Compound, Space group, Case, Method, Remark, Result, observed
magnesium chromate(VI), "P21/c, monoclinic", in the unit cell of MgMoO4, DFT-HSE06, -, lowest optical-branch frequency at the BZ center (negative for an imaginary mode) 43.97 cm^-1, -
AgGeS4Sc, "I-4, tetragonal", in the unit cell of AgAlGeS4, DFT-HSE06, -, computed E_gap 2.69 eV, -
Fe6AlGaSi4, I4/mmm, -1.5% uniaxial strain along [001], rSCAN, -, density of states N(E) averaged over approximately EF ± 0.4 eV 0.571 states/eV per atom, -
CdSnZn2Te4, C2/m, +1% biaxial strain in the (010) plane, PET-OMat-S (machine-learned potential), -, atomic volume 27.4 Å³ per atom, -
NaHgSbS4, I-4, -, HSE12s, -, computed min. direct gap 2.862 eV, -
GaMoNbTi, "Cmm2, orthorhombic", -, DFT (LDA), -, density of states N(E) averaged over approximately EF ± 0.4 eV 0.547 states/eV per atom, -
C7Ge5Ti2, "R3m, rhombohedral", +2.4% biaxial strain parallel to (0001), r2SCAN+D3(BJ)-ATM, -, atomic volume 12.7 Å³ per atom, -
magnesium metasilicate post-perovskite, "Cmcm, orthorhombic", +2% [010] uniaxial strain, DFT-r2SCAN, -, distance from Mg to its farthest first-shell neighbor 2.285 Å; average transverse strain -0.219 %, -
B5N3Sb2, "Imm2, orthorhombic", -, DFT-r2SCAN, -, atomic volume 11.1 Å³ per atom, -
CaAg2In, Fm-3m, at 6 GPa, rSCAN, -, density of states N(E) averaged over approximately EF ± 0.2 eV 0.402 states/eV per atom; mean carrier speed at the Fermi energy 8.273 10⁵ m/s, -
Al2Ga2SrZn2, "R-3m, rhombohedral", -, DFT-HSE06, doubtful: it includes the strain energy of another functional's geometry, formation energy -0.17 eV/atom, -
InIrMgZr, "F-43m, cubic", -, LAK, -, atomic volume 18.5 Å³ per atom, -
MgNaO2Rb, "C2/c, monoclinic", +3% biaxial strain parallel to (001), r2SCAN+D3(BJ), without LO-TO splitting, highest optical phonon frequency at Γ 555 cm^-1, -
Sc4P3S, Cmmm, -, AM05+SOC, -, density of states N(E) averaged over approximately EF ± 0.2 eV 0.224 states/eV per atom, -
I6MgPb2, "C2/m, monoclinic", -1.5% [010] uniaxial strain, rVV10, -, lowest optical-branch frequency at the BZ center (negative for an imaginary mode) 13.50 cm^-1, -
TaW2, "Cmme, orthorhombic", -, DFT-HSE06, -, density of states N(E) averaged over approximately EF ± 0.2 eV 0.450 states/eV per atom, -
AgAuCaMg, "F-43m, cubic", -, DFT-PBEsol, -, atomic volume 20.5 Å³ per atom, -
silicon(IV) oxide, "P21/c, monoclinic", "+1.5% biaxial strain in (100), no Poisson relaxation", r2SCAN+D4, -, average electronic part of the relative permittivity 2.149; long-wavelength refractive index n∞ averaged over polarisation directions 1.466, "unstrained SiO2 (amorphous): electronic permittivity 2.25; unstrained SiO2 (quartz, P3121): refractive index 1.54 (natural)"
Cd2KMg2P3, "R-3m, rhombohedral", -, DFT-HSE06, -, formation energy -0.53 eV/atom, -
MgCdSi2P4, I-4, -, HLE17, -, hole effective mass (harmonic mean over directions) 0.426 mₑ, -
K2ScSbTe3S, Pm, +1.2% uniaxial strain along [001], HSEsol, -, computed E_gap 1.89 eV, -
BNaS4Si, "I-4, tetragonal", -, PET-OMAD-S (machine-learned potential), -, formation energy -0.71 eV/atom, -
ordered Zn0.5Cd0.5SnPAs, "C2, monoclinic", +2% [001] uniaxial strain, DFT-PBEsol, doubtful: the gap is so narrow that the bands may be crossed or inverted, computed min. direct gap 0.038 eV, -
Al3Co, "Cmcm, orthorhombic", -, DFT-HSE06, -, density of states N(E) averaged over approximately EF ± 0.2 eV 0.295 states/eV per atom, -